First-principles data

| Compound | Space group | System | Method | Result | observed |
|---|---|---|---|---|---|
| FeBiO3 | Cc, no. 9 | - | r²SCAN+U | largest atomic moment 3.77 μB; magnetisation 0.00 T; lead of parallel spins over the best other order -156 meV per magnetic atom | FeBiO3 (R3c): ordered moment = 3.8 μB (for Fe, approximate), saturation magnetisation = 0.0013 T (298 K, approximate, epitaxial film of an antiferromagnet) |
| TiHf2O6 | Pbcn, no. 60 | - | r²SCAN, of the electrons alone, at long wavelengths | birefringence 0.097; refractive index 2.244 | - |
| PdNb2Te6 | C2/m, no. 12 | spin-orbit: if heavy | Eliashberg theory (on r²SCAN's linear response, with PBEsol's spin-orbit correction) | superconducting temperature by isotropic Eliashberg theory in r2SCAN, with any correction for spin-orbit coupling 0.2 K; superconducting temperature by anisotropic Eliashberg theory in r2SCAN, with any correction for spin-orbit coupling 0.2 K; electron-phonon coupling λ in r2SCAN, with any correction for spin-orbit coupling 0.41; logarithmic mean energy of the phonons that couple in r2SCAN, with any correction for spin-orbit coupling 11.4 meV; Sommerfeld coefficient γ in r2SCAN, with any correction for spin-orbit coupling 11.36 mJ/(mol K²); London penetration depth without defects in r2SCAN, with any correction for spin-orbit coupling 108 nm | - |
| Nb2PbO6 | Pbcn, no. 60 | - | GGA-PBEsol | shear modulus 45 GPa; Young's modulus 117 GPa | Nb2PbO6 (phase not stated): Young's modulus = 29 GPa (298 K, poled ceramic, constant field) |
| Ge2Si2IBr | P3m1, no. 156 | temperature: 300, bands: hse06, carriers: electrons, doping: 19 | strained cells' levels (r²SCAN, without spin-orbit coupling) | electrons' deformation potential 7.1 eV | - |
| Mg4HgCd2ZnSb16 | P1 | (210) surface | r²SCAN+rVV10 | surface energy 0.56 J/m2 | - |
| Ti2PbBaO6 | P3m1, no. 156 | - | r²SCANh | calculated least direct gap 3.54 eV; calculated band gap with spin-orbit coupling 3.31 eV; density 6.86 g/cm³; energy above competing phases 27 meV/atom | - |
| Nb4Ta6O7 | P4/mmm, no. 123 | - | r²SCAN | volume 13.3 Å³/atom | - |
| Be2Mg3P2S2 | P-3m1, no. 164 | - | HSE06+D3 | volume 15.0 Å³/atom | - |
| chalcopyrite AlCuTe2 | - | - | r²SCAN | calculated least direct gap 1.60 eV | band gap = 2.06 eV (chalcopyrite, 300 K) |
| ordered Hg0.5Cd0.5Te | P2_13, no. 198 | (100) slab | r²SCAN | surface energy 0.19 J/m2 | - |
| BaReOs3Si4 | P1 | - | r²SCAN | bulk modulus 140 GPa | - |